Compound & Case & Theory & q_Hirshfeld(Sc) [e] & Minimum Hirshfeld charge on a single Cl atom [e] & Maximum Hirshfeld atomic charge q_max(Cl) [e] & Hirshfeld group charge on the trimethylsiloxy ligand [e] & Hirshfeld spin density on Sc & Unpaired spin population on each chlorine from Hirshfeld analysis \\
\hline
gaseous ScCl2(OSiMe3)⁺ & doublet, cation of: dichloro(trimethylsiloxo)scandium & ωB97X-D3(BJ) & 0.82 & -0.20 & -0.19 & 0.58 & 0.00 & 0.00 \\